DFT results

compound; symmetry; case; method; result
RuGa2; Fddd; -; DD-r²SCANH with spin-orbit coupling; DD-r²SCANH direct–fundamental gap difference E_g,dir − E_g 0.88 eV
MoV3O6; No. 146; neutral vacancy on the Mo sublattice (v_Mo), Mo-rich regime; r²SCAN; formation enthalpy 1.4 eV
GaLa2N3; No. 15; (10-1) surface; r²SCAN+rVV10; ionisation energy 3.4 eV
LaCu3Se3; P-31m; (0001) surface; r²SCAN; surface energy per unit area 0.4 J/m^2
AgCu2SbS4; I-42m; -; r²SCAN; "density 4.83 g/cc; formation energy with respect to competing phases 18 meV per atom; atomization energy per atom 3.39 eV/atom"
Mn2LaCa3O8; No. 38; (010) surface; r²SCAN; surface energy per unit area 1.0 J/m^2
Sc6Ba5O14; No. 36; -; r²SCAN; electronic contribution to the dielectric constant from r2SCAN 3.43
AgPtSbS2; Cmc21; -; r²SCAN; net spin moment 0.0 μ_B/atom
In2O3; No. 60; -; derived from HSE06, and from the study of doping limits (r²SCAN, against HSE06's band edges); Fermi energy range ΔE_F between the two doping limits 3.46 eV
NiSi2; No. 225; -; RPBE; ΔE_O (RPBE) 0.39 eV
Pt2CoMo; No. 123; -; r²SCAN; "density 15.86 g/cc; formation energy with respect to competing phases 203 meV per atom; atomization energy per atom 5.52 eV/atom; DOS at the Fermi level 0.85 per eV per atom"
hexagonal Laves phase Cr2Ta; -; -; r²SCAN+rVV10; γ (most stable face and termination) 3.30 J/m^2
SrSn3S4; Pm; -; r²SCAN+rVV10; "density 4.77 g/cc; formation energy with respect to competing phases 32 meV per atom; atomization energy per atom 4.07 eV/atom"
Nb8Ta3BiO28F4; No. 65; -; HSE; calculated bandgap 3.4 eV
K8Li8Pb7SnF48; P312; -; PBE0; net spin moment 0.0 μ_B/atom
HfZr3C4; Pm-3m; -; GGA-PBEsol; "density 8.24 g/cc; formation energy with respect to competing phases 3 meV per atom; DOS at the Fermi level 0.15 per eV per atom"
Bi3Te2Se; No. 164; -; r²SCAN+rVV10; "density 7.98 g/cc; formation energy with respect to competing phases 1 meV per atom; atomization energy per atom 2.84 eV/atom; DOS at the Fermi level 0.04 per eV per atom"
W2Sm2C3; No. 12; (100) surface; the study of adsorption in HSE06+D4 (starting from r²SCAN's structures); H* adsorption energy ΔE_ads (hybrid DFT, HSE06+D4) -1.47 eV
Ni4Y3Si4; No. 71; -; r²SCAN; "density 5.61 g/cc; formation energy with respect to competing phases 0 meV per atom; atomization energy per atom 5.37 eV/atom; DOS at the Fermi level 0.61 per eV per atom"
ScBi7K16Cl40; No. 8; -; HSEsol; calculated bandgap 4.4 eV
SnSrGeO5; No. 15; -; HSE; calculated bandgap 4.4 eV
C6O10N10F2; No. 14; -; r²SCAN+rVV10; "density 2.02 g/cc; formation energy with respect to competing phases 909 meV per atom; atomization energy per atom 4.48 eV/atom"
In5Bi2Te; I4/mcm; (110) surface; r²SCAN+rVV10; work function φ 4.0 eV
Au4YSi2; No. 65; (131) surface; r²SCAN; work function φ 4.7 eV